crystal, space group, system, method, remark, result, experimental value
RuGeO4 (010) surface, Cmmm, 12.7 Å film, PBE, -, density of states within about 0.2 eV of the Fermi energy 0.507 states/eV per atom, -
rutile (TiO2), -, "(110) surface, 12.9 Å film", PBEsol, -, calculated Eg 2.08 eV, "bulk TiO2 (rutile, P42/mnm): band gap 3.03 eV"
ordered Na0.5Li0.5Pd3, C2/m, under +2% of biaxial strain in the (001) plane ({101} on the underlying tetragonal axes), WC, -, density of states within about 0.4 eV of the Fermi energy 0.990 states/eV per atom, -
InGaN2, P3m1, -, PBEsol, -, atomic volume 13.4 A^3/atom, -
Ga3PAs2 (100) surface, I-4m2, 7.9 Å film, HSE06@PBE, -, ionisation energy 5.43 eV, -
ordered Cd0.5Zn0.5Se (11-20) surface, R3m, 4.1 Å film, PBEsol+D3(BJ), -, E_vac − E_CBM 3.40 eV, -
β-MoSi2, P6222, "Sb substituting for Si, 1 in 18", r2SCAN, -, lattice parameter a 4.631 Å; cell length c 6.642 Å; mean dopant–neighbour distance over the 10 closest atoms 2.722 Å; lattice volume change on a per-atom basis 3.008 %, -
titanium silicide (TiSi), Cmmm, "(010) surface, 8.4 Å film", PBE, -, work function φ 3.60 eV, -
ordered Sn0.5Ge0.5S2, -, 2D slab, PBE+D3(BJ), -, harmonic mean of the directional hole effective masses 0.455 m0, -
ordered Hf0.5Ti0.5S2, P2/m, "2D slab, 1 layer", PBE+D3(BJ), -, mean nearest-neighbor separation 2.455 Å; vertical distance between the top and bottom atoms 2.919 Å; lattice parameter a 3.503 Å; b 6.057 Å, -
Pt2Al3 intermetallic, P-3m1, -, PBEsol, -, atomic volume 15.9 A^3/atom, -
montroydite (HgO), -, "N incorporated on the O sublattice, 1 in 16", PBE+D3(BJ), -, total spin magnetic moment of the cell 0.998 Bohr magnetons; largest atomic spin magnetic moment 0.516 Bohr magnetons, -
lanthanum silver antimonide (LaAgSb2), P4/nmm, "(100) surface, 4.4 Å film", PBEsol, -, mean nearest-neighbor separation 2.908 Å; distance between the top and bottom atomic planes of the slab 3.872 Å; closest atom–atom distance 2.756 Å, -
beryllium cadmium zinc sulfide (BeCd3Zn2S6), P3m1, "neutral interstitial Xe, 36-atom cell, from the pure elements", r2SCAN, "doubtful: the cells may differ in a second way, such as a distortion that only some of them made, so their differences needn't come from the stated change", formation enthalpy 4.66 eV, -
ordered TiSi1.5Ge0.5, C2, -, PBE, -, lattice parameter a 4.869 Å; b 8.360 Å; cell length c 4.956 Å; density ρ 4.772 g cm⁻³; mean nearest-neighbor separation 2.569 Å; conventional unit-cell parameter β 119.4 degrees, -
delafossite CuInO2, R-3m, "(11-20) surface, 10.1 Å film", PBE, -, E_vac − E_CBM 4.39 eV, -
Cd3SSeTe (11-20) surface, P3m1, 4.3 Å film, revPBE, -, ionisation energy 5.58 eV, -
MnFe intermetallic, Pm-3m, -, rSCAN, -, calculated Eg 0.00 eV, -
beta-InSe, P6_3/mmc, "2D slab, 3 layers", rVV10, -, ionisation energy 5.63 eV, -
MoSSe, -, "P incorporated on the S sublattice in a sheet, 8.33% P", HSE06@PBE, -, E_vac − E_CBM 5.27 eV, -
Ge3C, P-4m2, "neutral C-on-Ge antisite (next to 4 Ge), 32-atom cell", RPBE, -, density of states within about 0.4 eV of the Fermi energy 0.124 states/eV per atom, -
AuCuSn2 intermetallic, Pnnm, "(001) surface, 6.5 Å film", PBE, -, surface formation energy 0.73 J m-2, -
hafnium titanium nitride (HfTi2N3), P-3m1, "(10-10) surface, 5.4 Å film", PBE, -, surface formation energy 2.57 J m-2, -
ordered InSe0.5S0.5, R3m, "2D slab, 1 layer", PBE+D3(BJ), -, mean nearest-neighbor separation 2.599 Å; vertical distance between the top and bottom atoms 5.288 Å; lattice parameter a 3.949 Å, -